First-principles data

r²SCAN predicts that V3Cr7W2 in Immm, no. 71 has a mean distance from Cr to its 8 nearest neighbours of 2.532 Å. r²SCAN gives Ti4Ta4CrMo in P-1, no. 2 a mean distance from Cr to its 8 nearest neighbours of 2.652 Å.